Calculations on the (213̄0) surface of hexagonal Ca₂Pd₆P₃ (P6̄2m) with DFT (r2SCAN) yield a surface energy γ of 1.1 J m⁻².
Calculations on the (101) surface of orthorhombic SrAu₂Al₅ (Immm) with DFT (r2SCAN) yield a surface energy γ of 1.0 J m⁻².
Calculations on the (001) surface of orthorhombic FeGaAl (Pmmm) with DFT (r2SCAN) yield a surface energy γ of 1.5 J m⁻².
With DFT (r2SCAN), we obtain for the (213̄1) surface of hexagonal Hf₅Al₃N (P6₃/mcm) a surface energy γ of 2.1 J m⁻².
With DFT (r2SCAN), we obtain for the (111) surface of cubic CoAl₃₁ (Pm3̄m) (spin-paired calculation) a surface energy γ of 0.9 J m⁻².
Calculations on the (110) surface of tetragonal Sr₈P₅F (I4̄) with r2SCAN+rVV10 (remark: may be polar) yield a surface energy γ of 0.7 J m⁻².
With DFT (r2SCAN), we obtain for the (114) surface of Pd12ZnBi3 (P4/mmm) a surface energy γ of 1.1 J m⁻².
With DFT (r2SCAN), we obtain for the (331) surface of Zn8Te7S (F-43m) a surface energy γ of 0.4 J m⁻².
Calculations on the (101̄0) surface of rhombohedral Cs₄SrSn₃Se₉ (R3) with r2SCAN+rVV10 (remark: perhaps lowered by a distortion) yield a surface energy γ of 0.4 J m⁻².
Calculations on the (010) surface of orthorhombic CaLaGe₃ (Cmcm) with DFT (r2SCAN) yield a surface energy γ of 0.5 J m⁻².
Calculations on the (100) surface of triclinic CsSnTeSe₂ (P1̄) with r2SCAN+rVV10 yield a surface energy γ of 0.2 J m⁻².
With DFT (r2SCAN), we obtain for the (10-10) surface of Ta11NbN12 (R32) a surface energy γ of 3.4 J m⁻².
With r2SCAN+rVV10, we obtain for the (100) surface of orthorhombic lanthanum indate (Pnma) a surface energy γ of 1.4 J m⁻².
Calculations on the (221) surface of cubic Ti₂MoIr (Fm3̄m) with DFT-LDA yield a surface energy γ of 3.2 J m⁻².
With DFT (r2SCAN), we obtain for the (112̄1) surface of trigonal Tm₃Mg₂Al (P3̄m1) a surface energy γ of 1.2 J m⁻².
Calculations on the (10-10) surface of RuO3 (P6322) with DFT (r2SCAN) yield a surface energy γ of 0.6 J m⁻².
With DFT (r2SCAN), we obtain for the (211) surface of tetragonal TaMoB (P4/mbm) a surface energy γ of 3.3 J m⁻².
With r2SCAN+rVV10, we obtain for the (110) surface of CaPb (P4/mmm) a surface energy γ of 0.7 J m⁻².
Calculations on the (112) surface of orthorhombic Y₂Rh₂In (Immm) with DFT (r2SCAN) yield a surface energy γ of 1.2 J m⁻².
With DFT (r2SCAN), we obtain for the (112) surface of scheelite-type sodium dysprosium tungstate (I4̄) a surface energy γ of 0.7 J m⁻².
Calculations on the (112) surface of tetragonal BaCuSeF (P4/nmm) with r2SCAN+rVV10 yield a surface energy γ of 0.7 J m⁻².
Calculations on the (100) surface of PrNiSi2 (Cmcm) (no spin) with DFT (r2SCAN) yield a surface energy γ of 1.6 J m⁻².
Calculations on the (100) surface of monoclinic YMoN₃ (C2/c) with DFT (r2SCAN) yield a surface energy γ of 1.6 J m⁻².
With DFT (r2SCAN), we obtain for the (110) surface of monoclinic Ag₈PdGa₇O₁₆ (C2/m) (remark: may be polar) a surface energy γ of 1.3 J m⁻².
Calculations on the (001) surface of monoclinic Sc₂Ti₃Ge₄ (P2₁/c) with DFT (r2SCAN) yield a surface energy γ of 1.7 J m⁻².
Calculations on the (112̄3) surface of rhombohedral Zr₃ON (R3̄) with DFT (r2SCAN) yield a surface energy γ of 1.8 J m⁻².
Calculations on the (130) surface of orthorhombic Mn₅Al (Cmmm) with DFT (r2SCAN) yield a surface energy γ of 1.9 J m⁻².
With r2SCAN+rVV10, we obtain for the (105) surface of tetragonal In₄Sb₃Se (I4̄2m) (remark: perhaps lowered by a distortion) a surface energy γ of 0.5 J m⁻².
Calculations on the (110) surface of tetragonal SrCu₂O₄ (I4₁/a) with DFT (r2SCAN) yield a surface energy γ of 1.3 J m⁻².
With DFT (r2SCAN), we obtain for the (201) surface of monoclinic ZrTaC (C2/m) a surface energy γ of 2.3 J m⁻².
With DFT (r2SCAN), we obtain for the (101) surface of tetragonal Mg₄PtCu (I422) a surface energy γ of 1.1 J m⁻².
With DFT (r2SCAN), we obtain for the (11̄0) surface of triclinic Mg₂AlAsN₄ (P1) (remark: may be polar) a surface energy γ of 1.7 J m⁻².